DFT results

Within r2SCAN, the Σ5 (110)/(7-10)[001] asymmetric tilt grain boundary in bcc Fe (remark: not checked against measurements) is found to have a work of cleaving the perfect crystal on the boundary's planes of 4.94 J/m².